DFT results

Task: estimate the r2SCAN+rVV10 result for the etch step (*O)SiF3 + HF(g) + NH3(g) → *OH + NH3(g) + SiF4(g) (HF breaking the last Si-O back bond, with NH3 as the proton's relay; once the site has reacted with 2 HF) on a-SiO₂, surface OH number density = 4.1 per nm² (at a site where one Si atom starts bonded to F at 1.56, F at 1.57, F at 1.57, O at 1.60 Å, 1.45 nm² cell) (remark: not checked against measurements; one patch of a glass that a learned potential made; one site of one small amorphous model; the surface is metastable, as it has a lower form).
Answer: total adsorption energy of both molecules before reaction, negative if bound -1.40 eV, ΔE (separated reactants → separated products) -0.21 eV, ΔE_rxn (separated reactants → adsorbed products, before desorption) -1.19 eV and E_des of both gaseous products 0.98 eV

Q: What does r2SCAN+rVV10 give for the etch step (*Si)Si(OH)3 + H2O(g) + NH3(g) → *SiH + NH3(g) + Si(OH)4(g) (H2O breaking the last Si-Si back bond, with NH3 as the proton's relay; once the site has reacted with 2 H2O) on dimer-reconstructed Si(100)-(2×1) surface with each dimer atom capped by one H (1.18 nm² cell) (remark: not checked against measurements)?
A: The total adsorption energy of both molecules before reaction, negative if bound is -1.00 eV, the ΔE (separated reactants → separated products) is -1.10 eV, the ΔE_rxn (separated reactants → adsorbed products, before desorption) is -1.76 eV and the E_des of both gaseous products is 0.66 eV.

Q: What does HSE06-D3(BJ)//r2SCAN+rVV10 give for the etch step (*N)2SiF2 + HF(g) + MeOH(g) → (*N)SiF3 + *NH + CH3OH(g) (HF breaking the Si-N back bond, with MeOH as the proton's relay; once the site has reacted with 1 HF; the site also has a dative bond to *NH2) on β-Si₃N₄(0001) (NH₂: 6.0 nm⁻², NH: 6.0 nm⁻²) (1.50 nm² cell) (remark: not checked against measurements; a lower adsorbed state, with the proton already passed, may exist)?
A: The total adsorption energy of the two co-adsorbed reactants (negative for exothermic adsorption) is -1.24 eV.

Task: estimate the HSE06-D3(BJ)//r2SCAN+rVV10 with a ωB97M-V cluster correction result for the etch step (*Ge)3GeH + HF(g) + NH3(g) → (*Ge)3GeF + H2(g) + NH3(g) (HF replacing H, with NH3 as the proton's relay) on (111) surface of germanium with every outermost atom terminated by a single hydrogen atom (1.25 nm² cell) (remark: not checked against measurements).
Answer: total adsorption energy of the two co-adsorbed reactants (negative for exothermic adsorption) -0.77 eV, ΔE_rxn with reactants and products at infinite separation -0.31 eV, ΔE (separated reactants → adsorbed products) -0.59 eV and energy required to desorb both gaseous products 0.28 eV